Simulation summary

[r2SCAN+rVV10] LiCrTeSe (R3m): net magnetic moment μ = 0.00 Bohr magnetons per atom
[r²SCAN] Y2ScTc2Si3 (Cmcm): net magnetic moment μ = 0.00 Bohr magnetons per atom
[r2SCAN+rVV10] Rb2AuF (I4/mcm): net magnetic moment μ = 0.00 Bohr magnetons per atom
[HSE06] BeCN2 (Cmc2_1): net magnetic moment μ = 0.00 Bohr magnetons per atom